Calculated properties

r²SCAN+rVV10 gives A15 Ti3Pd a calculated electronic band gap of 0.00 eV.
HSE06 gives KNaMg2P2 (space group P4mm) a calculated electronic band gap of 2.18 eV.
optB88-vdW predicts that YZrB4 (space group No. 191) (1:1 superlattice) has a calculated electronic band gap of 0.00 eV.
DD-r²SCANH gives Ge4RuP4 (space group No. 1) (under biaxial strain of -3% in the (001) plane) a calculated electronic band gap of 1.68 eV.
HSE12s gives KAuSe (space group No. 63) a calculated electronic band gap of 2.78 eV.
PBEsol+DMFT gives Mo6PtIr (space group No. 200) a calculated electronic band gap of 0.00 eV.
HISS predicts that TiGa2Al3 (space group No. 115) has a calculated electronic band gap of 0.00 eV.
sX-LDA predicts that Au2HPS4 (space group No. 1) has a calculated electronic band gap of 2.52 eV.